Computed values

hexagonal Cs₂Se₂ (No. 189)
functional: r2SCAN+rVV10
formation enthalpy: -1.2 eV atom⁻¹

rhombohedral GdNaS₂ (No. 166)
functional: r2SCAN+rVV10
mass per unit volume: 4.45 g/cm³
energy above the convex hull of competing phases: -118 meV atom⁻¹
atomisation energy per atom: 5.00 eV atom⁻¹

Fe2CoRhN (P4/mmm)
functional: DFT (r2SCAN)
formation enthalpy: -0.1 eV atom⁻¹

trigonal AuBrF₃Rb₃ (No. 156)
functional: DFT (r2SCAN)
formation enthalpy: -2.1 eV atom⁻¹

NaSnCl3 (Imm2)
functional: r2SCAN+rVV10
net spin moment: 0.0 μB per atom

tetragonal BLiMn₂O₄ (No. 121)
functional: hybrid DFT (HSE06)
computed minimum vertical gap between the valence and conduction bands: 4.42 eV

monoclinic Cu₂F₅Rb (No. 15)
functional: r2SCAN+rVV10
volume: 14 Å³ per atom

triclinic CoF₃ (No. 1)
functional: r2SCAN+U
mass per unit volume: 3.27 g/cm³
energy above the convex hull of competing phases: 20 meV atom⁻¹
lab value: CoF3 (hexagonal, R-3c): density = 3.88 g/cm³

orthorhombic Rb₂S₃Zr (No. 63)
functional: DFT (PBE)
formation enthalpy: -1.5 eV atom⁻¹

Cs6GaBi3 (P21/m)
functional: r2SCAN+rVV10
net spin moment: 0.0 μB per atom

rhombohedral Fe₇Ni₂Y₃ (No. 166)
functional: DFT (r2SCAN)
net spin moment: 1.3 μB per atom

monoclinic Ba₂NiRb₇ (No. 12)
functional: DFT (r2SCAN)
net spin moment: 0.0 μB per atom

rhombohedral Mg₆Tb (No. 166), non-spin-polarized
functional: DFT (PBE)
mass per unit volume: 2.97 g/cm³
DOS at EF: 0.55 per eV per atom

MnO(OH) (Cm)
functional: r2SCAN+U+rVV10
formation enthalpy: -1.7 eV atom⁻¹
lab value: MnO(OH) (monoclinic, P21/c): formation enthalpy = -577 kJ/mol (298 K)

double perovskite Ca₂O₆ScTa
functional: DFT (r2SCAN)
G: 98 GPa
Young modulus: 247 GPa

monoclinic Ag₂Cl₄Pd (No. 12)
functional: HSEsol
computed minimum vertical gap between the valence and conduction bands: 2.41 eV
mass per unit volume: 4.78 g/cm³
energy above the convex hull of competing phases: 15 meV atom⁻¹

monoclinic C₂F₆S (No. 11)
functional: r2SCAN+D4
volume: 13 Å³ per atom

monoclinic FeHO₆Si₂ (No. 5)
functional: r2SCAN+U
remark: the magnetic order is undecided
net spin moment: 0.5 μB per atom

monoclinic B₂F₇Na (No. 4)
functional: DFT (PBE)
G: 4.4 GPa
Young modulus: 11 GPa

ThIrIn (Pnma)
functional: DFT (r2SCAN)
volume: 23 Å³ per atom

tetragonal Cu₂K₂O₄Zn (No. 139)
functional: DFT (r2SCAN)
maximum on-site magnetic moment: 0.49 μB
μ_0M_s: 0.00 T
ferromagnetic stabilization energy relative to the lowest competing magnetic order: -51 meV per magnetic atom

monoclinic ClLuSe (No. 14)
functional: DFT (PBE)
mass per unit volume: 6.21 g/cm³
energy above the convex hull of competing phases: 88 meV atom⁻¹
atomisation energy per atom: 4.67 eV atom⁻¹

RbKO2 (Imm2)
functional: DFT (r2SCAN)
formation enthalpy: -1.1 eV atom⁻¹

tetragonal AgCdKTe₂ (No. 119)
functional: DFT (r2SCAN)
net spin moment: 0.0 μB per atom

Ba2SnCl6 (P31m)
functional: hybrid DFT (HSE06)
computed bandgap energy: 4.4 eV

Nb6InAl (F4132)
functional: DFT (r2SCAN)
mass per unit volume: 8.00 g/cm³
atomisation energy per atom: 5.73 eV atom⁻¹
DOS at EF: 1.41 per eV per atom

rhombohedral Cl₁₅Mo₂Os₂W (No. 155)
functional: r2SCAN+U+rVV10
formation enthalpy: -0.9 eV atom⁻¹

tetragonal H₅Rb₂Rh (No. 102)
functional: DFT (r2SCAN)
net spin moment: 0.0 μB per atom

TiNi4As2 (P42/mnm), double counting: fixed, kelvin: 600
functional: PBEsol+DMFT at 600 K with a fixed double counting, paramagnetic
charge gap of the paramagnetic DMFT solution: 0.0 eV
m*/m_DFT from DMFT: 1.4
γ per formula unit (DMFT): 25.0 mJ/(mol K²)
maximum persistent local moment μ_loc (one Cartesian component, paramagnetic DMFT): 0.3 μB
largest unscreened (instantaneous) local moment along one axis within DMFT: 1.66 μB

tetragonal Cu₂Ge₂Pr (No. 139)
functional: DFT (PBE)
remark: 4f levels left out
computed bandgap energy: 0.0 eV

K4BaP2 (R-3m)
functional: r2SCAN+rVV10
net spin moment: 0.0 μB per atom

Co3Rh3Ga2B (P-62m)
functional: DFT (r2SCAN)
volume: 12 Å³ per atom